Computed values

When the reaction Mo(NH)(PF3)2* → MoN(PF3)2* + H* on Mo/N-terminated β-Mo2N(001) is calculated with RPBE//rev-vdW-DF2, the barrier height from the adsorbed reactant to the transition state is 1.12 eV. When a single Cu adatom at an Ti-substituted A-type step of Cu(111), with every second edge atom replaced by Ti is calculated with transition-state theory on RPBE with PBEsol's prefactor (remark: the same calculation in r2SCAN+rVV10 missed its lab check on barriers; the added element's arrangement is assumed; the prefactor is assumed, and may be tenfold off), the exchange rate per path for step descent at 25 °C is 2.4e+10 s⁻¹ and the exchange rate per path for step descent at 100 °C is 5.8e+10 s⁻¹. We ran LDA on CdSnO3 ilmenite (unstressed) (remark: not checked against measurements; the ilmenite-type cell's phonons weren't tested) and found that its energy relative to perovskite is -33.9 meV per formula unit. We ran RPBE ΔSCF on r²SCAN+rVV10 geometries on a C atom (in C4H4S; bonded to H, C and S, and to Ru of the surface) of reacted thiophene (rearranged) on clean Ru(0001) (θ = 0.99 nm⁻²) (remark: not checked against measurements; other products may be lower) and found that its core-level C 1s binding-energy shift (relative to C bonded to H, C and S in gaseous thiophene, after adding the adsorbate-free surface's work function) is -1.56 eV. When Ni(cyclo[C(CHCH3)CHCHCHCH])(EtCp) adsorbed on Ni/Si-terminated NiSi(111) is calculated with optB88-vdW//rev-vdW-DF2 (remark: the same calculation in rev-vdW-DF2 missed its lab check; some starts fell apart, so it may be short-lived), the formation energy, ΔE_form, using solid Ni, CH4 gas and H2 gas as references is 11.90 eV. When AlMe2Cl adsorbed on fluorinated wurtzite ZnO(10-10), with 11.9 F per nm² (non-dissociative adsorption, θ = 0.75 nm⁻²) is calculated with r²SCAN+rVV10 (remark: the surface is metastable, as it has a lower form; at best metastable, as a reacted form is lower in r2SCAN+rVV10; a bond of the surface opens), the net charge of the adsorbed species by Bader partitioning is 0.22 e and the E_vac(after adsorption) − E_vac(before adsorption) is -0.31 eV. We ran LAK on r²SCAN geometries on an O atom (bonded to 1 In and 2 Ga; 3.22 Å from the defect) at an O vacancy (charge +2; the missing O was bonded to 2 In and 1 Ga; nearest metals In at 2.2 Å, In at 2.4 Å, Ga at 2.8 Å, Ga at 3.1 Å and Ga at 3.4 Å) in amorphous In-Ga oxide (In:Ga = 1:1) (remark: such values missed their lab check; a learned potential made the glass; includes a lasting rearrangement of the glass) and found that its ¹⁷O quadrupole coupling constant (C_Q) is 4.23 MHz. When delta-HfN is calculated with TASK (remark: not checked against measurements), the resistivity–mean free path product, constant-λ approximation is 6.60 ×10⁻¹⁶ Ω m². We ran HSE06 ΔSCF on r²SCAN geometries on a Zn atom (with a share of the trapped electrons; neighbours O at 2.00, 2.09 and 2.10 Å; nearest metal Zn at 2.50 Å; 4.71 Å from the defect) at interstitial H (charge -1; as a hydroxyl; nearest metals Ga at 2.3 Å, Zn at 2.5 Å, Zn at 2.8 Å, Zn at 2.9 Å and Zn at 3.0 Å) in a-Ga-Zn-O (cation ratio Ga:Zn = 1:1) (remark: not checked against measurements; a learned potential made the glass; metals trap two of the electrons, and in HSE06 such forms are almost never as stable as charge +1; includes a lasting rearrangement of the glass; without the cell's charged background, about 0.2 eV higher per unit of positive charge) and found that its E_B(Zn 2p) − ⟨E_B(Zn 2p, defect-free film)⟩ is 0.08 eV. We ran CCSD(T)//ωB97X-D3(BJ) on the gas-phase dissociative electron attachment e⁻ + GaH3(C2H4) → GaH2(C2H4)⁻ + H (remark: not checked against measurements) and found that its minimum energy thermochemically required for the reaction at 0 K is 1.67 eV. We ran optB88-vdW//rev-vdW-DF2 on Al(CH3)2* dissociation into Al(CH3)* and CH3* on Rh(211) (remark: this method puts whole depositions too far uphill) and found that its energy of reaction with all species adsorbed separately is -0.67 eV. When an In atom (bonded to 4 O; 3.39 Å from the defect) at interstitial H (charge -1; as H on metal; nearest metals Zn at 1.7 Å, In at 1.8 Å, Zn at 2.9 Å, In at 3.2 Å and Ga at 3.3 Å) in low-density amorphous structure of InGaZnO4 at 4.75 grams per cubic centimetre is calculated with LAK on r²SCAN geometries (remark: such values missed their lab check, which had only other elements; a learned potential made the glass; usually not the lowest form at this charge; the sign means little, as η is near 1), the nuclear quadrupole interaction constant C_Q(¹¹⁵In) is 217 MHz. When the reaction [C7H5O2]* + MoCl5 → Cl* + [C7H5O2]MoCl4 at a full inhibitor layer of benzoic acid (bound by PhCOOH + NH2* → C7H5O2* + NH3; 4.3 per nm²), less one molecule per cell, on amorphous Si3N4 with 4.3 NH2 and 4.3 NH per nm² (1.16 nm² cell) is calculated with r²SCAN+rVV10 (remark: one patch of a glass that a learned potential made; the slab has a lower form), the partial charge of the reacting Si atom at the transition state from Bader analysis is 3.08 e, the partial charge of the reacting O atom at the transition state from Bader analysis is -1.24 e, the partial charge of the reacting Mo atom at the transition state from Bader analysis is 2.07 e and the partial charge of the reacting Cl atom at the transition state from Bader analysis is -0.54 e. When tetragonal Hf2Ga [I4/mcm] (r²SCAN geometry) is calculated with r²SCAN, the average Fermi velocity is 4.24 ×10⁵ m/s. When the first TS of Si-N bond scission by H3PO4 in aqueous solution (Si(NHSiH3)2(OH)-NHSiH3 cluster model of silicon nitride) (3 further explicit waters, etchant at 1 mol/L, associative path; at this point: Si-O forms) is calculated with ωB97M-V/SMD//B3LYP-D4 (remark: the vibrations don't confirm a saddle), the WBI of the Si–N bond to the leaving group is 0.82, the IAO net charge q(Si) of the central atom is 1.79 e, the IAO partial charge of the leaving nitrogen atom is -1.18 e and the WBI of the forming Si–O bond is 0.10. When gaseous Hf(SiCl3)Cl3 (name: trichloro(trichlorosilyl)hafnium) is calculated with binary-encounter-Bethe (BEB) theory on Hartree-Fock orbitals with an ωB97M-V threshold (remark: not checked against measurements; Hartree-Fock's electronic state may differ from DFT's), the total ionization cross section at an incident electron energy of 10 eV is 0.0116 Å², the total ionization cross section at an incident electron energy of 12 eV is 0.337 Å², the total ionization cross section at an incident electron energy of 15 eV is 2.09 Å², the total ionization cross section at an incident electron energy of 20 eV is 8.09 Å², the total ionization cross section at an incident electron energy of 30 eV is 16.0 Å² and the total ionization cross section at an incident electron energy of 50 eV is 22.3 Å². We ran r²SCAN+rVV10 on the layered hexagonal polymorph of GaN (kept unbuckled) with scandium on 25% of all metal sites and every other basal plane left dopant-free (supercell of Ga36Sc12N48, σ_ij = 0 for all components) and found that its a-axis length is 3.425 Å and its c lattice parameter is 4.537 Å. We ran r²SCAN+rVV10 on LaCp3 adsorbed on hydroxylated α-Al2O3(0001), with 15.3 bridging OH per nm² (coverage 0.73 per nm², intact) and found that its shortest La_ads–O_surf bond distance is 3.05 Å, its maximum change in La–C bond length upon adsorption is 0.137 Å and its largest C-C bond length change, adsorbed minus free molecule is 0.010 Å. When the etch step Cl2(g) → Cl (held as an anion, near the surface but with no covalent bond to it) + Cl (on the site's own Si and its neighbour Si), with the surface's Si-Si (the named bond) parted (the first reaction of Cl2 near the Si-Si dimer bond of (*Ge)(*Si)(*SiCl)SiCl; Ge in place of one of the site's Si neighbours) on Si(100)-(2×1) surface with every surface dimer terminated by one Cl per atom (1.18 nm² surface cell) is calculated with r²SCAN+rVV10 (remark: not checked against measurements), the reactant adsorption energy before reaction (negative means binding) is -0.18 eV and the reaction energy with the separated reactants as the zero of energy is -0.25 eV. When the gas-phase reaction GeHF3 → GeF3 + H is calculated with ωB97M-V//PBE0-D3(BJ), the BDE_298 is 353.2 kJ mol⁻¹, the Δ_rG (298 K, 1 bar) is 317 kJ mol⁻¹, the Δ_rG (500 K, 1 bar) is 292 kJ mol⁻¹ and the Δ_rG (700 K, 1 bar) is 267 kJ mol⁻¹. We ran PBE0-D3(BJ) on gaseous [MoH4]2 and found that its shortest center-to-ligand Mo-H distance is 1.650 Å, its maximum Mo-H distance between the central atom and its ligands is 2.049 Å, its IAO net atomic charge on the central molybdenum atom is 0.64 e, its net Bader charge on the Mo center is 1.25 e and its distance between the two central atoms is 2.388 Å. We ran HSE06 on r²SCAN geometries on an O atom (bonded to 1 In, 2 Ga and 1 Zn; 3.42 Å from the defect) at an O vacancy (charge 0; the missing O was bonded to 2 In and 1 Ga; nearest metals Ga at 1.6 Å, In at 1.8 Å, In at 1.9 Å, In at 3.1 Å and Ga at 3.3 Å) in amorphous In-Ga-Zn oxide (In:Ga:Zn = 4:2:3) (remark: such values missed their lab check; a learned potential made the glass) and found that its ¹⁷O quadrupole coupling constant (C_Q) is 2.17 MHz. We ran r²SCAN on HSE06 geometries on a complex of a Mg substitutional on Si and a P substitutional on Si (Mg(Si)–P(Si)) in α-quartz SiO2 (charge 0, spin 1/2, about C1 symmetry, nucleus: P with 4 O at 1.48 to 1.55 Å, part of the defect, 4.16 Å from the atom with the most spin) (remark: HSE06, which gave the structure, may spread the hole too far) and found that its atomic spin population (Voronoi partitioning) is 0.000 electrons. We ran ωB97M-V//ωB97X-D3(BJ) on gaseous FeI2(CO) (name: carbonyldiiodoiron) (remark: spin-contaminated) and found that its cation relaxation energy (E_rearranged − E_neutral geometry) is -0.29 eV.